an As dangling bond (backed by two Ga and one In) near the interface of Al2O3 on In0.5Ga0.5As(110), 1.0 Å into the In0.5Ga0.5As from interface 1, the upper (110) face of In0.5Ga0.5As against Al2O3, total charge 0, reaction: As• + H2O → As-OH + H by RPBE (remark: one path at one site in one model; the released atom ends up bonded, not free; an end point may not be fully relaxed; not checked against measurements) → ΔEFS vs. DB⁰ + H2O(g) 1.98 eV
Pt in Fm-3m, (301) surface, unreconstructed, vicinal to (100) by r2SCAN+rVV10 on rescaled PBEsol geometries (remark: not checked against measurements) → workfunction 5.54 eV; vs experimental value: Pt (Fm-3m): work function 5.7 eV
HfO2 on (001)-oriented Si, O atom (bonded to 1 H at 0.96 Å and 2 Hf at 2.13 to 2.18 Å; bonded to the added H; 2.3 Å into the amorphous HfO2 from the interface) at an O vacancy with added H (charge +1; 1.7 Å into the amorphous HfO2 from the interface) in a stack by PBEsol ΔSCF on HSE06 geometries (remark: atoms' shifts narrowly missed their lab check; one small model of the interface; atoms move off their sites; the passivant doesn't stay bonded at the defect) → ΔEB(O 1s) relative to the same atom in the defect-free system 2.20 eV, ΔEB^initial(O 1s) vs. the same atom without the defect 1.51 eV, contribution of final-state screening to the oxygen 1s XPS shift compared with the same atom without the defect 0.69 eV
ruthenium dioxide in P4_2/mnm, No. 136, interstitial N diffusion, kick-out configuration with N in place of O at the energy minimum, taken at the highest saddle for 3D migration, with 2 O and 2 Ru around N by DFT (r2SCAN) (remark: run without spin, though r2SCAN would give the crystal moments; rough, from a coarse k-mesh) → defect relaxation volume 5.5 Å3
antiparallel bilayer of GaSe-type AlSe midway between AbbA BaaB and AbbA CbbC stacking, stacking order: bottom → top, anions: uppercase by HSE06-D3(BJ) on r2SCAN+rVV10 geometries (remark: not checked against measurements; sensitive to the layer spacing, which this method didn't relax) → relative energy with respect to AbbA BaaB stacking 18.64 meV per unit cell
the gas-phase ligand exchange MoI4 + SiH2Cl2 → MoHI3 + SiHCl2I by transition-state theory with Eckart tunneling on PBE0-D3(BJ)//ωB97X-D3(BJ) (ωB97X-V for some structures) (remark: not checked against measurements) → log₁₀[k∞(100 °C)/(cm³ molec⁻¹ s⁻¹)] -25.2, log₁₀[k∞(200 °C)/(cm³ molec⁻¹ s⁻¹)] -23.0, log₁₀[k∞(300 °C)/(cm³ molec⁻¹ s⁻¹)] -21.5, log₁₀[k∞(400 °C)/(cm³ molec⁻¹ s⁻¹)] -20.5
elementary step SiH(CH3)3* → SiH(CH3)2* + CH3* on Mo(110) at an F precoverage of 10.7 nm⁻², 1.12 nm² of surface per periodic cell by harmonic transition-state theory on RPBE//rev-vdW-DF2 (remark: the layer has a lower arrangement that the search missed; the layer rearranges into a higher form than its reference, and a lower one may exist; only an estimate, as no saddle converged; may be too fast, as any rise to the separated fragments isn't counted) → decadic logarithm of the reactive sticking coefficient at 300 °C in the absence of blocking by the layer -20.1
amorphous indium gallium zinc oxide with an atomic ratio of In:Ga:Zn = 1:3:6, metal with the most spin at an O vacancy holding one H (charge 0; with one electron trapped on metals) by LAK on r2SCAN geometries (remark: not checked against measurements; a learned potential made the glass; the isotropic part lacks core polarization; such forms are almost never the stable ones; most sites may ionize in a larger cell) → Fermi contact hyperfine constant for ¹¹⁵In, mean of 4 cases where the site is In 5531 MHz, ¹¹⁵In isotropic hyperfine parameter a_iso (lower end of the range over 4 sites where that metal is In) 4256 MHz, isotropic ¹¹⁵In HFCC (maximum over 4 sites with In as that atom) 6799 MHz, 1σ spread of ¹¹⁵In A_iso over 4 sites where that metal is In 1137 MHz, A_iso(⁶⁷Zn), averaged over 8 sites where that is Zn 339 MHz, lowest isotropic ⁶⁷Zn hyperfine coupling constant among 8 sites where that is Zn 246 MHz
Si4O5N2 on (001)-oriented Si, interstitial H (charge -1; 0.1 Å into the amorphous Si4O5N2 from the interface; nearest its centre are H at 0.0 Å, Si at 1.5 Å and O at 2.4 Å) in a stack by PBEsol on HSE06 geometries (remark: atoms' shifts narrowly missed their lab check; one small model of the interface) → defect-induced Si 2p core-level binding-energy shift without final-state effects, for an individual atom 3.2 Å from the defect centre -0.56 eV, defect-induced Si 2p core-level binding-energy shift without final-state effects, for an individual atom 3.3 Å from the defect centre -0.16 eV, defect-induced N 1s core-level binding-energy shift without final-state effects, for an individual atom 3.5 Å from the defect centre -0.24 eV, defect-induced Si 2p core-level binding-energy shift without final-state effects, for an individual atom 4.0 Å from the defect centre -0.23 eV
one yttrium atom on an unsupported 1T-phase TiS2 monolayer with one sulfur vacancy on the upper side by rev-vdW-DF2 on r2SCAN+rVV10 geometries (remark: not checked against measurements) → Ea for penetration of the sheet from above, from the landing site 1.66 eV, energy barrier for penetration through the sheet from below, measured from the landing site 1.82 eV
Ti2CN in I41/amd, Ni migration by the vacancy mechanism, an ordered alloy, on Ti's site, paired with a vacancy of Ti by RPBE on r2SCAN geometries (remark: the same calculation in r2SCAN missed its lab check) → Q at fixed vacancy concentration 2.95 eV
a-In-Zn-O (cation ratio In:Zn = 1:1), H atom (of a hydroxyl; nearest O at 0.971 and 2.40 Å; its O has In at 2.08 Å (which has 5 O), In at 2.29 Å (6 O), In at 2.44 Å (6 O)) at interstitial H (charge -1; as a hydroxyl; nearest metals In at 2.6 Å, In at 2.7 Å, In at 3.2 Å, In at 3.2 Å and In at 3.4 Å) by LAK on r2SCAN geometries (remark: such values missed their lab check, which had only other elements; a learned potential made the glass; it may ionize in a larger cell; metals trap two of the electrons, and in HSE06 such forms are almost never as stable as charge +1) → NQCC C_Q for ²H 0.285 MHz, asymmetry ηQ of the quadrupole coupling tensor 0.02